Calculated properties

1. K3 O8 Si2 U1 (P-3m1, No. 164): r2SCAN+U nearest neighbours (Si–O) 1.57 Å, nearest neighbours (U–O) 2.15 Å, nearest neighbours (K–O) 2.49 Å
2. Ca3 N8 Nb1 Ta3 (R-3m, No. 166): r2SCAN nearest neighbours (Nb–N) 2.12 Å, nearest neighbours (Ta–N) 2.13 Å, nearest neighbours (Ca–N) 2.41 Å
3. K3 Lu1 O9 Si3 (Pmn2_1, No. 31): r2SCAN electrons per atom (filled shells, K 3p) 6.0, band centre from the valence band top (filled shells, K 3p) -11.88 eV, electrons per atom (filled shells, Lu 5d) 1.2, band centre from the valence band top (filled shells, Lu 5d) -2.49 eV, electrons per atom (filled shells, Lu 4f) 14, band centre from the valence band top (filled shells, Lu 4f) -0.88 eV
4. alpha-PbCl2-type MnF2: r2SCAN+U mean Bader charge (Mn) 1.67 e, mean Bader charge (F) -0.83 e
5. Al3 Ce1 Pd1 (I4mm, No. 107): r2SCAN plasma frequency 3.17 eV, rms Fermi velocity 3.25 ×10⁵ m/s, resistivity times mean free path 17.6 ×10⁻¹⁶ Ω m², lowest plasma frequency 2.76 eV, highest plasma frequency 3.36 eV, resistivity times mean free path along best axis 16.6 ×10⁻¹⁶ Ω m²
6. Bi1 C2 O6 Sr1 (C2/c, No. 15): r2SCAN magnetic moment 0.00 μB/atom
7. Al3 C1 Ta5 (P6_3/mcm, No. 193): r2SCAN states at the Fermi level 0.30 per eV per atom
8. Te3 V2 (P-1, No. 2): r2SCAN nearest neighbours (V–Te) 2.67 Å
9. ordered Ba0.25Ca0.75Al2 (R3m, No. 160): r2SCAN volume 22.4 Å³/atom
10. O6 Sb1 Sr2 Y1 (Fm-3m, No. 225): r2SCAN highest NQR line (O) 0.968 MHz
11. Ca4 La1 Zn5 (P4/mmm, No. 123): r2SCAN wavelength (dip in reflectance) 620 nm, reflectance (dip in reflectance) 55 %
12. Mg2 Mn3 S8 V1 (C2/m, No. 12): r2SCAN volume 19.4 Å³/atom